Ca2 In1 Pd4 Sn1, slab cut parallel to the (10-10) plane, approximately 8 Å thick, with Sr on the outermost Ca sites
functional: HSE06
work function: 3.1 eV

YRu2Ge2 (space group I4/mmm), (100) surface, 6.3 Å film
functional: HSE06
work function: 4.4 eV

Fe1 Rh1 Ta1 Zn1 (space group F-43m), (110)-oriented surface, 10.6 Å slab
functional: PBEsol
work function: 4.8 eV

Cu1 Ni4 (space group I4/m), (110)-oriented surface, 7.8 Å slab
functional: HSE06
remark: doubtful
work function: 4.1 eV